Computed values

formula & symmetry & case & functional & remark & formation energy [eV] \\
\hline
Al$_{4}$PAs$_{2}$Sb & P3m1, #156 & neutral Al vacancy (next to 4 As), 32-atom simulation cell, with respect to the elemental phases & DFT (r2SCAN) & doubtful & 3.73 \\